DFT results

HSE06 on r²SCAN geometries run on non-crystalline In–Ga–Zn oxide with [In]:[Ga]:[Zn] = 2:1:3, Ga atom (neighbours O at 1.85, 1.86 and 1.91 Å; nearest metal Zn at 3.07 Å; 1.67 Å from the defect) with the most spin in its sphere at an O vacancy (charge +1; the missing O was bonded to 1 Ga and 2 Zn; nearest metals Ga at 1.7 Å, Zn at 2.0 Å, Zn at 2.1 Å, Zn at 3.0 Å and Ga at 3.5 Å) (remark: not checked against measurements; a learned potential made the glass; this method's Ga and In couplings were 30 to 70% too small in two measured radicals; the isotropic part lacks core polarization; this form is never the stable one in HSE06) finished: isotropic average Tr(A)/3 of the ⁶⁹Ga hyperfine tensor = 2040 MHz, ⁶⁹Ga hyperfine tensor principal component with the smallest absolute value = 1968 MHz, ⁶⁹Ga HFC tensor principal value of intermediate magnitude = 1970 MHz, principal value of A(⁶⁹Ga) with the largest magnitude = 2182 MHz
HSE06 on r²SCAN+rVV10 geometries run on hexagonal PbZrO3 with 4H stacking, at zero stress (remark: not checked against measurements; the 4H hexagonal cell's phonons weren't tested) finished: ΔE vs. perovskite = 285.6 meV per formula unit
ωB97M-V/C-PCM//B3LYP-D4 with no outer waters run on ligand-exchange equilibrium [Y(H2O)8]³⁺ + C2H4NO2⁻ ⇄ [Y(C2H4NO2)(H2O)6]²⁺ + 2 H2O in aqueous medium, ligand, in any protonation state: glycinate (remark: the same calculation in ωB97M-V/SMD missed its lab check) finished: decadic logarithm of the complexation constant at 25 °C = 16.6
DFT (LDA) run on AlN in the flat-layer P6_3/mmc-type hexagonal structure (planarity imposed), with Mg on 12.5% and Ti on 12.5% of cation sites, fully relaxed, single Al36Mg6Ti6N48 SQS (remark: the same calculation in HSE06 missed its lab check) finished: calculated band gap Eg (counting any defect levels) = 1.09 eV
DD-r²SCAN run on GaN (gallium nitride), H_i-Ge_Ga pair, spin state with total moment 1 μB for defect charge +1 and 0 μB for defect charge 0, metastable form of the defect at charge +1 (remark: one charge is never the lowest (negative U); the pair isn't bound at some charges; such values missed their lab check) finished: FWHM at 0 K of the luminescence from electron capture by a centre of charge +1 = 0.55 eV
r²SCAN+rVV10//rev-vdW-DF2 run on the reaction CHOH* → COH* + H* on Mo(321) (remark: not checked against measurements) finished: energy of reaction with all species adsorbed separately = -0.90 eV
transition-state theory on rev-vdW-DF2//r²SCAN+rVV10 run on bare TiN(100) surface, benzotriazole adsorbed, at a gas pressure of 10 Pa, in a 1.16 nm² simulation cell (remark: not checked against measurements) finished: log10 θ_mol,eq (fractional, non-reactive) at 250 °C = -1.8
ωB97M-V//ωB97X-D3(BJ) run on formation of the H⁺ fragment ion from gaseous GaH2⁺ by neutral loss of GaH (remark: not checked against measurements) finished: dissociation energy D_0 = 8.11 eV
DFT (r2SCAN) run on a-InGaZnO4 cooled at a rate of 3 × 10¹² K/s, O atom (bonded to 2 In and 1 Ga; 3.00 Å from the defect) at an O vacancy holding one H (charge +1; as H on metal; the missing O was bonded to 1 In and 2 Ga; nearest metals Ga at 1.5 Å, Ga at 2.0 Å, In at 2.5 Å, In at 3.2 Å and Ga at 3.6 Å) (remark: not checked against measurements; a learned potential made the glass; includes a lasting rearrangement of the glass; without the cell's charged background, about 0.2 eV higher per unit of positive charge; with the core hole its sign may differ) finished: initial-state O 1s core-level shift (CLS) from the mean O binding energy in the defect-free film = 0.02 eV, initial-state contribution to the O 1s binding energy shift, referenced to the same atom with no defect present = 0.20 eV
harmonic transition-state theory on RPBE//rev-vdW-DF2 run on SiCl3F* dissociation to SiCl3* + F* over the Ru/Si-terminated CsCl-type RuSi(110) slab (remark: the path may rise further; only an estimate, as no saddle converged; the reactant is unbound in this method, so this means little) finished: log₁₀ of the forward rate constant kf (s⁻¹) at 200 °C = -1.5, log₁₀ of the forward rate constant kf (s⁻¹) at 300 °C = 0.9, log₁₀ of the forward rate constant kf (s⁻¹) at 400 °C = 2.6
hybrid DFT (HSE06) run on SiO2 on Si(111) (model 2), Si dangling bond (backed by three Si, a centre of the Pb family) near the interface, 1.1 Å into the Si from interface 2 (remark: one site in one model; this method failed its lab check) finished: 0/-1 CTL referenced to the VBM of amorphous SiO2 = 4.59 eV, depth of the (0/-1) defect level below the conduction band edge of amorphous SiO2 = 2.88 eV
rev-vdW-DF2 run on dissociation of adsorbed Ni(CH3C(O)CHC(CH2)O) into Ni* and CH3C(O)CHC(CH2)O* on Ni(111) finished: stretched Ni-O bond length in the TS geometry (bond breaking) = 2.52 Å, magnitude of the TS imaginary frequency with the slab atoms held fixed = 30 cm-1, net charge on the adsorbate at the saddle point (Bader partitioning) = -0.69 e, zero-point energy contribution to the forward activation barrier = -0.03 eV
HSE06 (relaxed in HSE06) run on chlorine interstitial (Cl_i) in a-In-Ga-Zn-O with In:Ga:Zn = 1:4:1, at a site where it rests at charge -1 as a chloride ion, with Cl bonded to Ga at 2.29 Å, Fermi level at the conduction band minimum, against ½Cl2 (remark: a learned potential made the glass; not checked against measurements; one site in one model) finished: energy required to form the defect in charge state -1 = -0.71 eV
transition-state theory with Eckart tunneling on ωB97M-V//ωB97X-D3(BJ) run on abstraction Al(C2H5)3(g) + OH(g) → Al(C2H4)(C2H5)2(g) + H2O(g) (remark: in ωB97M-V at 300 °C it's limited by collisions, so only an upper bound; overstated, as the saddle lies below the reactants; the pair may be trapped as a complex) finished: log10 of the reaction efficiency k/k_coll at 100 °C in the high-pressure limit = 0.0, log10 of the reaction efficiency k/k_coll at 200 °C in the high-pressure limit = 0.0, log10 of the reaction efficiency k/k_coll at 300 °C in the high-pressure limit = 0.0, log10 of the reaction efficiency k/k_coll at 400 °C in the high-pressure limit = 0.0
ωB97M-V//ωB97X-D3(BJ) run on gaseous GaBrI, name: bromoiodogallium finished: proportion of Ga 4s character in the vertically ionised molecular orbital = 33 %, proportion of I 5p character in the vertically ionised molecular orbital = 27 %, proportion of Br 4p character in the vertically ionised molecular orbital = 19 %, proportion of Ga 4p character in the vertically ionised molecular orbital = 16 %, portion of the vertically ionised orbital falling outside the shells occupied in the free atoms = 5 %, √⟨r²⟩ of the orbital emptied upon vertical ionization = 2.2 Å
RPBE//rev-vdW-DF2 run on reaction Ru(dmbd)* + O* → Ru(CH3C(CH)C(CH2)CH3)* + OH* on Ru(10-11), dmbd: 2,3-dimethylbutadiene finished: activation energy Ea (reference: reactants adsorbed separately) = 1.26 eV
r²SCAN on r²SCAN+rVV10 geometries run on α-cristobalite SiO2(101) with 4.9 single silanols per nm², Al atom (in C6H19AlN3; bonded to 3 N, and to O of the surface) of reacted Al(NMe2)3 (turned into C6H19AlN3 (with H from the slab, on O)), coverage 0.61 per nm² (remark: other products may be lower) finished: ground-state q_Bader(Al) = 2.44 e, Q_Bader of Al (final state, incl. core-hole charge) = 2.82 e, Bader electrons gained by the adsorbate upon core-hole creation (overestimates the charge transfer) = 0.16
ωB97M(2)//PBE0-D3(BJ) run on gas-phase reaction In(Me-amd) → In + Me-amd, Me-amd: N,N'-dimethylacetamidinato (remark: not checked against measurements; spin-orbit coupling is treated only roughly) finished: enthalpy of bond dissociation at 298 K = 320.9 kJ/mol
PBEsol+SOC + Landauer transport run on Σ19 (532)[-111] symmetric tilt grain boundary in bcc Ta (remark: the same calculation in r2SCAN missed its lab check; may depend on the cell's size) finished: RA product = 0.632 fΩ m², ⟨R⟩, average electron reflection probability = 52.7 %, specific Landauer conductance (per unit area) = 0.8335 ×10¹⁵ S/m²
hybrid DFT (HSE06) run on scandium gold silicide (ScAuSi) (P-6m2), r2SCAN-relaxed structure finished: ballistic conductance per unit area across the (0001) plane = 0.0528 ×10¹⁵ S/m², ballistic conductance per unit area across the (10-10) plane = 0.0582 ×10¹⁵ S/m², ballistic conductance per unit area across the (11-20) plane = 0.0583 ×10¹⁵ S/m², ballistic conductance per unit area across the (10-11) plane = 0.0601 ×10¹⁵ S/m²
DFT (r2SCAN) run on F_O defect in a-In-Zn-O (In/Zn = 1/2), at an O site originally bonded to Zn at 2.02 Å, In at 2.09 Å, In at 2.13 Å, Zn at 2.22 Å, Fermi level at the conduction band minimum, against ½F2 and ½O2 (remark: a learned potential made the glass; not checked against measurements; one site in one model; may include the glass's own relaxation; the ion has left its site, so it's more like an interstitial near a neutral vacancy; in a larger cell the conduction band may take its electrons) finished: energy required to form the defect in charge state -1 = -0.03 eV
transition-state theory on r²SCAN+rVV10 (no better than guessing on published processes) run on bare Ru(0001) versus α-cristobalite SiO2(101) with 4.9 single silanols per nm², initial uptake of bis(ethylcyclopentadienyl)ruthenium after the inhibitor (dimethylamino)trimethylsilane (100 Pa; a full layer wherever it stays), precursor at 10 Pa (remark: this method missed its lab check on sticking probabilities; first steps on ideal surfaces, not a film's selectivity; this approach missed its lab check on selectivity; uptake on Ru(0001) is rough; uptake on hydroxylated cristobalite may be too high) finished: log10 of the uptake rate on Ru(0001) over that on hydroxylated cristobalite (150 °C) = 39.8, log10 of the uptake rate on Ru(0001) over that on hydroxylated cristobalite (250 °C) = 32.4, log10 of the uptake rate on Ru(0001) over that on hydroxylated cristobalite (350 °C) = 27.4
HSE06 on r²SCAN geometries run on non-crystalline In-Zn oxide of metal composition In:Zn = 2:1, O atom (bonded to 3 In and 1 Zn; 2.68 Å from the defect) at interstitial H (charge -1; as a hydroxyl; nearest metals In at 2.3 Å, Zn at 2.3 Å, In at 2.4 Å, In at 2.5 Å and In at 2.9 Å) (remark: such values missed their lab check; a learned potential made the glass; it may ionize in a larger cell; metals trap two of the electrons, and in HSE06 such forms are almost never as stable as charge +1; includes a lasting rearrangement of the glass) finished: C_Q(¹⁷O) = 2.97 MHz
HSE06 on r²SCAN geometries run on amorphous Ga2O3, O atom (bonded to 3 Ga; 2.40 Å from the defect) at an O vacancy holding one H (charge -1; as H on metal; the missing O was bonded to 3 Ga; nearest metals Ga at 1.6 Å, Ga at 1.6 Å, Ga at 2.1 Å, Ga at 3.3 Å and Ga at 3.4 Å) (remark: such values missed their lab check; a learned potential made the glass; metals trap two of the electrons, and in HSE06 such forms are almost never as stable as charge +1) finished: C_Q(¹⁷O) = 6.06 MHz